According to GFN1-xTB (tight binding), Mo3ReS8 [P-6m2] (-1.5% biaxial strain in the (0001) plane) (remark: doubtful: it relaxed to a cell whose proportions differ from the given one's by over 8%) has an electronic density of states near the Fermi level (within about 0.4 eV) of 0.219 states/eV per atom, an energy relative to the unstrained structure of 4.918 meV per atom and a mean in-plane stress σ∥ (positive = tensile) of -3.002 GPa. At the BLYP level, HfZr₂Ti₃N₆ (hafnium zirconium titanium nitride) [C2/m] (-1% (001) biaxial strain) shows an electronic density of states near the Fermi level (within about 0.4 eV) of 0.432 states/eV per atom. According to r2SCAN meta-GGA, Ga₄In₂N₃Sb₃ [Cm] (remark: doubtful) has an electronic density of states near the Fermi level (within about 0.4 eV) of 0.236 states/eV per atom. At the DFT (PBE) level, ZrNb₂V₃N₆ (zirconium niobium vanadium nitride) [P3m1] (uniaxial ε_[0001] = +2%, ε⊥ = 0) shows an electronic density of states near the Fermi level (within about 0.4 eV) of 0.403 states/eV per atom, an energy relative to the unstrained structure of 7.171 meV per atom and a tension-positive uniaxial stress of 11.84 GPa. At the DFT-LDA level, Nb₅P₆ (niobium phosphide) [P6₃/mcm] shows an electronic density of states near the Fermi level (within about 0.4 eV) of 0.481 states/eV per atom. According to PBE+D3(BJ), V2S3Se [P3m1] (on the lattice of Sn2S3Se) has an electronic density of states near the Fermi level (within about 0.4 eV) of 1.007 states/eV per atom, a near-EF spin polarization of 84.07 % and a maximum spin magnetic moment on a single atom of 1.383 Bohr magnetons. According to DFT (PBEsol), Hf3WTi2N6 [C2/m] (on the lattice of Hf3ZrTi2N6) has an electronic density of states near the Fermi level (within about 0.4 eV) of 0.441 states/eV per atom. At the LAK level, HfZrC2 [Imma] shows an electronic density of states near the Fermi level (within about 0.4 eV) of 0.124 states/eV per atom. At the WC level, the Mn-Pt-Ni compound MnPt₂Ni₉ [P4/mmm] shows an electronic density of states near the Fermi level (within about 0.4 eV) of 1.393 states/eV per atom, a near-EF spin polarization of -36.63 % and a maximum spin magnetic moment on a single atom of 3.274 Bohr magnetons. At the DFT-LDA level, the Be-Fe compound Be₁₂Fe [I4/mmm] shows an electronic density of states near the Fermi level (within about 0.4 eV) of 0.216 states/eV per atom. According to DFT (PBE), HfVS₄ (hafnium vanadium sulfide) [P3̄m1] ((0001) biaxial strain, ε∥ = +2%, ε⊥ = 0) has an electronic density of states near the Fermi level (within about 0.4 eV) of 0.418 states/eV per atom, a near-EF spin polarization of 82.39 % and a maximum spin magnetic moment on a single atom of 1.443 Bohr magnetons. At the r²SCAN+SOC level, Ti₂Si₄C₅ [R3̄m] shows an electronic density of states near the Fermi level (within about 0.4 eV) of 0.223 states/eV per atom. At the r2SCAN meta-GGA level, Hf3ScTi4Si8 [Pm] (+0.8% biaxial strain in the (001) plane) shows an electronic density of states near the Fermi level (within about 0.4 eV) of 0.374 states/eV per atom. At the DFT (PBE) level, Ti₃CN₂ [P2₁/m] shows an electronic density of states near the Fermi level (within about 0.4 eV) of 0.364 states/eV per atom. According to DFT (PBE), HfNb₃O₈ (hafnium niobium oxide) [Pmm2] (remark: doubtful) has an electronic density of states near the Fermi level (within about 0.4 eV) of 0.752 states/eV per atom. At the WC level, Co7AuIn4 [P2/m] shows an electronic density of states near the Fermi level (within about 0.4 eV) of 1.196 states/eV per atom, a near-EF spin polarization of -57.84 % and a maximum spin magnetic moment on a single atom of 1.936 Bohr magnetons.